Simulation summary

Q: What does r²SCAN give for intermetallic YCu4Zn8 in I4/mmm?
A: The reflectivity for light of wavelength 450 nm is 52 %, the reflectivity for light of wavelength 550 nm is 64 %, the reflectivity for light of wavelength 633 nm is 70 % and the reflectivity for light of wavelength 650 nm is 70 %.